InBAsSb in Pmm2; DFT (PBE); energy of formation 0.19 eV per atom
NiO (nickel oxide) in P4/mmm, with the lattice vectors of SnO; rev-vdW-DF2; net moment 0.57 μB per atom